When In3Al4P7 (R3m) (+2.4% uniaxial strain along [1-100]) is calculated with PBEsol, the computed direct gap Eg,dir is 1.506 eV. We ran HSE06 on reidite (O4SiZr) (I41/a) (under biaxial strain of +0.8% in the (001) plane) and found that its (001) out-of-plane strain is -0.727 %. We ran HSE06 on tetragonal Cu2PtSc (P4/mmm) (at 10 GPa) and found that its atomic volume is 14.0 Å^3/atom. We ran optB88-vdW on tetragonal AsGa2InP2 (I-4m2) (biaxially strained by +3.6% in the (001) plane, cell otherwise fixed) and found that its strain energy Es is 25.25 meV/atom and its average in-plane stress (tensile positive) is 4.377 GPa. We ran PET-OMAD-S (machine-learned potential) on rhombohedral Ir4NiSi2 (R-3m) (under biaxial strain of +3% in the (0001) plane) and found that its atomic volume is 13.9 Å^3/atom. When monoclinic CaCs2Mg2S4 (C2/m) is calculated with PBEsol, the atomic volume is 27.3 Å^3/atom. When cubic K2NbO6Sn (Fm-3m) is calculated with SCAN, the atomic volume is 13.3 Å^3/atom. We ran r²SCAN on BaBi2ZrO6 (R-3) and found that its lowest zone-center optical phonon frequency (negative if imaginary) is 56.34 cm-1, its direction-averaged optical dielectric constant is 4.628, its long-wavelength refractive index n∞ averaged over polarisation directions is 2.151 and its optical anisotropy Δn (ne − no) is -0.030. When trigonal Al2InP3 (P3m1) (under biaxial strain of -0.5% in the (0001) plane) is calculated with GFN1-xTB (tight binding), the strain energy Es is 0.501 meV/atom and the average in-plane stress (tensile positive) is -0.694 GPa. We ran PBEsol on orthorhombic B4Ca2Cu2Rh3 (Fmmm) and found that its elastic-constant Debye temperature TD is 445.2 K. When orthorhombic B3P2Sb (Imm2) (+1.2% [100] uniaxial strain) is calculated with DD-RSH-CAM, the computed band gap is 1.16 eV. We ran PET-OMAD-S (machine-learned potential) on TiAgZnSn (P4mm) and found that its C11 is 141.6 GPa, its C12 is 74.64 GPa, its C13 is 76.15 GPa, its C33 is 121.5 GPa and its C44 is -14.14 GPa. We ran AM05 on monoclinic C3PbSi3Sn (Pm) and found that its electronic density of states near the Fermi level (within about 0.2 eV) is 0.275 states/eV per atom. We ran TASK on CdNiC2O6 (R-3) (remark: doubtful) and found that its electron effective mass m* is 9.11 m_e. We ran HSE06 on LaNiAl4Ge2 (R-3m) and found that its lowest zone-center optical phonon frequency (negative if imaginary) is 82.17 cm-1. When cubic Cs3NaSe (Pm-3m) is calculated with r²SCAN (remark: doubtful), the hole conductivity effective mass (directional harmonic mean) is 1.231 m_e. When triclinic Lu2O6ScY (P1) is calculated with PBEsol, the bulk modulus K is 161 GPa. We ran PBEsol+U on orthorhombic Cl3FRb2V (Immm) (remark: not the ground state) and found that its highest spin magnetic moment among all atomic sites is 2.704 μ_B. We ran rVV10 on hexagonal SeTe2 (P63mc) (at 1.5 GPa) and found that its atomic volume is 30.3 Å^3/atom. When orthorhombic CoZnZr (Cmcm) (-1.6% [001] uniaxial strain) is calculated with r²SCAN, the maximum first-shell bond length around zirconium is 3.300 Å and the mean ε_trans is 0.526 %. When monoclinic MoS6W2 (Cm) is calculated with r²SCAN+D3(BJ), the unit-cell edge length a is 12.49 Å, the lattice constant b is 3.170 Å, the c-axis lattice parameter is 9.579 Å, the density is 6.752 g/cc, the average nearest-neighbor distance ⟨dNN⟩ is 2.400 Å and the angle between the a and c axes of the conventional cell is 121.7 °. When trigonal O6SSrZr (P312) ([11-20], [0001] shear strain component = +2.4%) is calculated with r²SCAN, the average nearest-neighbor distance ⟨dNN⟩ is 1.818 Å, the minimum first-shell distance around Zr is 2.086 Å and the maximum first-shell bond length around zirconium is 2.090 Å. When orthorhombic CoLa2RhSi6 (Amm2) is calculated with HSE06, the atomic volume is 17.1 Å^3/atom. We ran PBEsol on HSE06 bands+SOC on tetragonal AgAsLi2S4 (I-42m) and found that its isotropically averaged electron mobility μe at 300 K is 36.56 cm² V⁻¹ s⁻¹, its basal-plane electron mobility at 300 K is 41.51 cm² V⁻¹ s⁻¹ and its electron mobility along the c axis at 300 K is 26.68 cm² V⁻¹ s⁻¹.